Computed values

hybrid DFT (HSE06) run on Ra2Ba2O(O2)3 (Cmmm) finished: calculated least direct gap = 3.70 eV
DFT (r2SCAN) run on trigonal La10O10TeSe4 (P-3m1) finished: shear modulus = 49 GPa, Young's modulus = 126 GPa